exchange reaction NbBr5(g) + Al(N(CH3)2)3(g) → Nb(N(CH3)2)Br4(g) + Al(N(CH3)2)2Br(g)
functional: transition-state theory with Eckart tunneling on PW6B95-D3(BJ)//ωB97X-D3(BJ)
remark: not checked against measurements; in ωB97M-V at 300 °C it's limited by collisions, so only an upper bound; overstated, as the saddle lies below the reactants
log10 of the rate constant in cm³ molecule⁻¹ s⁻¹ (100 °C, high-pressure limit): -9.7
log10 of the rate constant in cm³ molecule⁻¹ s⁻¹ (200 °C, high-pressure limit): -9.6
log10 of the rate constant in cm³ molecule⁻¹ s⁻¹ (300 °C, high-pressure limit): -9.6
log10 of the rate constant in cm³ molecule⁻¹ s⁻¹ (400 °C, high-pressure limit): -9.6

amorphous Ga-Zn mixed oxide with a molar Ga-to-Zn ratio of 1:5, Zn atom (bonded to 4 O; 3.37 Å from the defect) at an O vacancy holding one H (charge -1; as H on metal; the missing O was bonded to 4 Zn; nearest metals Zn at 1.6 Å, Zn at 1.8 Å, Zn at 1.8 Å, Zn at 2.5 Å and Zn at 3.4 Å)
functional: HSE06 on r2SCAN geometries
remark: such values missed their lab check; a learned potential made the glass; metals trap two of the electrons, and in HSE06 such forms are almost never as stable as charge +1
quadrupole coupling C_Q of ⁶⁷Zn: 29.3 MHz

tantalum nitride [Fm-3m, cubic], free-standing 0.66 nm thick (100) film, 3 atomic layers thick, [001] transport direction, T = 300 K
functional: r2SCAN
remark: not checked against measurements
ballistic conductance per width (Fermi level shifted by -0.2 eV): 11.5 G₀/nm
ballistic conductance per width (Fermi level shifted by -0.1 eV): 13.2 G₀/nm
ballistic conductance per width (Fermi level shifted by +0.1 eV): 13.9 G₀/nm
ballistic conductance per width (Fermi level shifted by +0.2 eV): 13.0 G₀/nm

amorphous SiO2 (densified), reaction Si-O + HCl → Si-Cl + H-O of one molecule with one Si-O bond, at the bond site of the lowest-energy saddle point identified
functional: PBE0-D3(BJ) on r2SCAN+rVV10 geometries
remark: barely checked against measurements; the glass is a bond-switching model; probably about 0.2 eV too low, to judge by coupled cluster on molecules; a higher saddle may lie on the way
activation barrier (from the molecule's lowest state beside the bond): 0.62 eV

gaseous SiF3(iPr-amd)⁻, doublet, anion of: (N,N'-diisopropylacetamidinato)trifluorosilane
functional: ωB97X-D3(BJ)
remark: the ion is at best metastable
Hirshfeld spin population on the N,N'-diisopropylacetamidinato ligand: 0.94

zircon-type ZrSiO4, N_O, M_tot = 0 μ_B at q = +5, M_tot = 1 μ_B at q = +4, metastable state at q = +4
functional: DD-r2SCAN
remark: it has rearranged away from the named sites; the same atoms are lower as another defect; a lower electronic state was found; an unsure charge correction; one vibration describes it poorly; such barriers missed their lab check, and real ones can be far lower
classical capture barrier from the configuration-coordinate curves (hole capture at charge +4): 0.77 eV

Si(100)-(2×1), with one NH2 and one H on each dimer, and every NH2 on the same side of the row, Ga atom (bonded to 3 C, and to N of the surface) of intact adsorbed GaMe3, coverage 0.85 per nm²
functional: HSE06 ΔSCF on r2SCAN+rVV10 geometries
remark: not checked against measurements
core-level Ga 2p3/2 binding-energy shift (relative to Ga bonded to 3 C in gaseous GaMe3): -2.93 eV

short-circuited W(110)/Pca2_1-Hf0.5Zr0.5O2(001)/W(110) heterostructure, 8 cation planes thick, ordered alloy, bcc W strained to fit the film, abrupt single-domain model, polarization counted from cubic fluorite, with Sr in place of all the outermost cations and 1 O removed for each outermost cation at its top interface, polarized away from the top interface, at the interface that the polarization points toward
functional: r2SCAN+rVV10
remark: not checked against measurements
distance from the film's outermost cations to the electrode's first plane: 2.54 Å
buckling of the electrode's first plane: 0.33 Å
Bader charge of the nearer half of the electrode: -0.11 e/nm²
mean Bader charge of the film's outermost O: -1.26 e
greatest height of the film's O beyond its outermost cations: 0.87 Å